Calculated properties

## CuCrSe2 in R3m, at 5 GPa
v2-sregTM results
net moment: 0.75 μB/atom

## SnPb₄S₃Se₂ in I4mm, #107
GGA-PBEsol results
energy of formation: -0.53 eV/atom

## Hf₂Y₂GeSi in P4mm, #99
PET-OMat-S (machine-learned potential) results
elastic constant C44: 47.48 GPa
Poisson's ratio (Hill average): 0.295
longitudinal speed of sound in a polycrystal: 4.201 km/s
transverse speed of sound in a polycrystal: 2.264 km/s
elastic Debye temperature: 266.5 K

## NiK₄Sb₂S₈ in P-1, #2
HSE results
density: 2.652 g/cm³
mean distance to the nearest neighbour: 2.538 Å
lattice constant a: 6.664 Å
lattice constant b: 7.168 Å
lattice constant c: 9.557 Å
mean distance from the Sb site to its 4 nearest neighbours: 2.334 Å

## Ta₂TiBaO₈ in C2/m, #12
HSE results
density: 5.496 g/cm³
mean distance to the nearest neighbour: 1.919 Å
lattice constant a: 9.163 Å
lattice constant b: 5.854 Å
lattice constant c: 7.606 Å
β of the conventional cell: 91.01 °

## CaLa2Ru in P4/mmm
r²SCAN results
energy of formation: -0.11 eV/atom

## Ti2TaNbCu8 in C2/m, -2% biaxial strain in the (010) plane
HSE results
theoretical band gap: 0.00 eV

## In₇PAs₆ in R3m, #160, +2% uniaxial strain parallel to [11-20]
GFN1-xTB (tight binding) results
volume: 28.0 Å³/atom

## K2NiF4-type Ca₂SiO₄, under +3% shear between [001] and [100]
HSE results
lowest optical phonon at the zone centre (negative if imaginary): 197.2 cm⁻¹

## GaBiAg₂O₄ in P-3m1, #164
MACE-MPA-0 (machine-learned potential) results
remark: without LO-TO splitting
top optical phonon: 565 cm-1

## Sr₃SSe₂ in P-3m1, #164, +1% uniaxial strain parallel to [1-100]
r²SCAN results
theoretical band gap: 2.69 eV

## CaB₂SiO₆ in R-3, #148
RS-DDH results
theoretical band gap: 9.42 eV

## Be2HgZn3O6 in P3m1
MACE-MPA-0 (machine-learned potential) results
elastic constant C44: 19.46 GPa
Poisson's ratio (Hill average): 0.420
longitudinal speed of sound in a polycrystal: 4.992 km/s
transverse speed of sound in a polycrystal: 1.854 km/s
elastic Debye temperature: 279.3 K

## Ag₂LaSrSb₂ in P-3m1, #164
HSE results
volume: 27.9 Å³/atom

## SnPt in P6₃/mmc, #194, keeping the TiSn lattice
rVV10 results
density of states within about 0.2 eV of the Fermi level: 0.440 states/eV per atom
mean Fermi velocity: 8.297 10⁵ m/s

## ordered Si₀.₅Sn₀.₅ in Pmma, #51
r²SCAN results
lattice constant a: 4.185 Å
lattice constant b: 4.259 Å
lattice constant c: 6.048 Å
density: 4.522 g/cm³
mean distance to the nearest neighbour: 2.521 Å
shortest distance from Si to its first shell of neighbours: 2.441 Å